DFT (r2SCAN) run on Cs2K3NaH4F2 (C2) finished: smallest first-neighbour distance of sodium = 2.279 angstrom, first-shell Na bond distance (max.) = 2.456 angstrom
PET-MAD-S 1.6 (machine-learned potential) run on Ga2B2P3Sb (R3m) finished: E_f = -0.18 eV atom⁻¹
DFT (PBEsol) run on palladium silver oxide (PdAgO2) (Pmmm), +2% equibiaxial strain in (001) (remark: without LO-TO splitting) finished: ω_max(Γ) = 545 cm-1
hybrid DFT (HSE06) run on HInO2 (R3m) finished: computed VBM–CBM gap = 3.86 eV; vs measured: HInO2 (phase not stated): band gap = 3.7 eV
PET-OMat-S (machine-learned potential) run on SrAl2S2Se2 (Cccm) finished: volume per atom = 26.0 Å^3/atom
DFT (r2SCAN) run on Ga3AsSb2 (Imm2) finished: mass density = 5.470 g/cm³, average nearest-neighbor distance ⟨dNN⟩ = 2.527 angstrom, cell parameter a = 4.234 angstrom, cell length b = 12.68 angstrom, c-axis length = 5.967 angstrom, ⟨d⟩ from the Ga site to its 4 NNs = 2.590 angstrom
DFT (LDA) run on BSe (Fmm2) finished: volume per atom = 16.0 Å^3/atom
mBEEF run on rubidium sodium lithium antimonide (RbNaLiSb) (R3m) finished: volume per atom = 35.2 Å^3/atom
rSCAN run on Sr2Sc (I4/mmm) finished: E_f = 0.29 eV atom⁻¹
DFT (r2SCAN) run on D022 TaAl3 (I4/mmm), +2% biaxial strain in the (001) plane, other dimensions held finished: computed VBM–CBM gap = 0.00 eV; vs measured: unstrained TaAl3 (I4/mmm): band gap = 0 eV (metallic, no gap)
hybrid DFT (HSE06) run on Sc2AuAg3 (P4mm) finished: computed VBM–CBM gap = 0.00 eV
SevenNet-0 (machine-learned potential) run on barium lead copper oxide (BaPbCu4O6) (C2/m) finished: bulk modulus B0 = 88 GPa
hybrid DFT (HSE06) run on silver copper indium telluride (AgCuIn2Te4) (I-42m), +1% equibiaxial strain in (001) finished: volume per atom = 32.5 Å^3/atom
DFT (PBEsol) run on intermetallic Sc3AuIn2 (P4/mmm) finished: volume per atom = 20.8 Å^3/atom
DFT (LDA) run on indium aluminum gallium selenide (In2AlGaSe4) (I-42m), keeping the In2AlGaTe4 lattice (remark: doubtful: the gap is so narrow that the bands may be crossed or inverted) finished: computed min. direct gap = 0.091 eV
HLE16 run on Rb3BAs2 (C2/c) finished: average high-frequency dielectric constant = 3.571, direction-averaged n(0) = 1.890
DFT (r2SCAN) run on HgSb2Se2Cl2 (C2/m) (remark: doubtful) finished: direction-averaged hole mass mh (harmonic mean) = 0.423 m_0
vdW-DF3-opt1 run on Ir2Bi2SeS (P2_1) finished: effective mass of electrons = 0.33 m_0
DFT (r2SCAN) run on Ag2InGaSeTe3 (P1), at 4 GPa (remark: doubtful: this method may have relaxed the cell to another structure than the given one; without LO-TO splitting) finished: ω_max(Γ) = 238 cm-1
r²SCAN+SOC run on LuSc3S4F4 (I4mm), +1.5% equibiaxial strain in (110) finished: volume per atom = 14.4 Å^3/atom
DFT (r2SCAN) run on intermetallic ZnLaPt (P4/nmm) finished: electronic DOS in a window of about ±0.2 eV centered on the Fermi energy = 0.608 states/eV per atom, free-carrier plasma energy averaged over all directions = 4.495 eV, in-plane Drude plasma frequency = 5.186 eV, ħω_p,c = 2.614 eV, direction-averaged ρλ = 13.92 10⁻¹⁶ Ω m², ρ0λ within the basal plane = 10.60 10⁻¹⁶ Ω m²
hybrid DFT (HSE06) run on wurtzite zinc telluride (P6_3mc), (11-20) biaxial strain, ε∥ = +3%, ε⊥ = 0 finished: lowest zone-center optical phonon frequency (negative if imaginary) = 46.18 cm-1
DFT (r2SCAN) run on La4AlGa3 (Cm), +2% biaxial strain in the (001) plane finished: first-shell Ga bond distance (max.) = 2.675 angstrom, out-of-plane strain normal to (001) = -1.674 %
HSE12 run on GaAlS2Se (Cm) finished: bulk modulus B0 = 32 GPa